DFT results

[rev-vdW-DF2] pentafluorophenylsilver (space group Cmcm), shear strain of +2.25% between the [001] and [100] directions: electron band mass = 1.44 m_0
[LDA] hafnium monoxide (space group P-62m), uniaxially strained by -3% along [11-20]: average DOS within approximately ±0.2 eV of the Fermi level = 0.028 states/eV per atom
[r2SCAN+rVV10] Cd2STe (space group Amm2): theoretical density = 6.143 g/cm³, average nearest-neighbor distance = 2.715 Å, unit-cell parameter a = 3.992 Å, unit-cell parameter b = 3.930 Å, unit-cell parameter c = 13.25 Å, Cd-site bond distance averaged over the first neighbor shell = 2.813 Å
[GFN1-xTB (tight binding)] B4AlP3As2 (space group Imm2): polycrystalline shear modulus in the Voigt-Reuss-Hill approximation = 91.32 GPa, modulus of elasticity (Hill average) = 222.0 GPa, isotropic Poisson ratio (VRH) = 0.215, Vickers hardness HV from an empirical formula = 13.79 GPa, speed of sound (longitudinal, polycrystalline) = 8.236 km/s, transverse elastic wave velocity in the polycrystal = 4.961 km/s